single Cu adatom on Al(111) with 0.25 ML Ru substituted into the top layer
functional: r2SCAN+rVV10
remark: not checked against measurements; the adatom is metastable, as it's lower once it enters or rearranges the surface; a lower route may have been missed; the adatom is partly embedded, or the surface buckles under it; the added element's arrangement is assumed
barrier for exchange with a surface atom: 0.412 eV

single Cu adatom on Ta(110) with 0.25 ML Si substituted into the top layer
functional: RPBE
remark: not checked against measurements; probably depends on the cell's size; the added element's arrangement is assumed
barrier for exchange with a surface atom: 0.518 eV

W on Mo(110)-supported pseudomorphic bilayer Pd (one adatom)
functional: DFT-PBEsol
remark: not checked against measurements; the adatom is metastable, as it's lower once it enters or rearranges the surface; it may sink or react before it hops; the adatom is partly embedded, or the surface buckles under it; probably depends on the cell's size; the added element's arrangement is assumed
barrier for exchange with a surface atom: 0.087 eV